* carbon, atomically thin sheet: r2SCAN calculated electronic band gap 0.0 eV
* BaSrCl4 (P4/mmm), 1 + 1 superlattice: LDA shear modulus (VRH average) 14.67 GPa, VRH Young's modulus 39.52 GPa, ν (Hill average) 0.347, aggregate compressional wave velocity VP 4.185 km s⁻¹, polycrystalline transverse sound velocity 2.026 km s⁻¹, Debye temperature from elastic constants 222.2 K
* orthorhombic intermetallic Ag5CuIn2 (Pmm2, no. 25): rSCAN (remark: doubtful: it includes the strain energy of another functional's geometry) formation energy from the elements 0.0 eV atom⁻¹
* BiSbSeTe2, atomically thin sheet, 180°-twisted bilayer, Te-on-Sb stacking: r2SCAN+D3(BJ) interlayer binding energy of the bilayer 0.307 J/m^2
* hexagonal KGeSb (P6_3mc, no. 186): r2SCAN compression modulus 29 GPa
* monoclinic lithium copper titanium sulfide Li2Cu2TiS4 (Cm, no. 8), superlattice period 2 + 2: PBE ρ_calc 3.083 g/cm^3, mean nearest-neighbour distance 2.329 Å, unit cell dimension a 10.74 Å, b 7.945 Å, lattice parameter c 8.008 Å, angle between the a and c axes of the conventional cell 90.56 deg
* LaLuGeI2, sheet: HSE06 (remark: doubtful) ionization energy 4.8 eV
* InGaAl2O6 (Cm), 1 + 1 superlattice: revPBE harmonic mean of the directional hole effective masses 3.464 m_e
* WSTe, sheet: HSE06 (remark: doubtful) ionization energy 4.7 eV
* trigonal SnPbSSe (P3m1, no. 156), superlattice period 4 + 4: vdW-DF-cx (remark: doubtful: it includes the strain energy of another functional's geometry) formation energy from the elements -0.6 eV atom⁻¹
* hexagonal SiMoN2 (P6_3/mmc, no. 194): SevenNet-0 (machine-learned potential) V/N 9 Å³ per atom
* orthorhombic iron cobalt nickel boride Fe2CoNiB4 (Pmm2, no. 25), superlattice period 1 + 1: PBEsol formation energy from the elements -0.4 eV atom⁻¹